First-principles data

At the SCAN level, SnSi2Ge [Cm] (remark: doubtful: it includes the strain energy of another functional's geometry) shows an energy of mixing from SnSi3 and SnGe3 in the Cm structure of 14.22 meV/atom.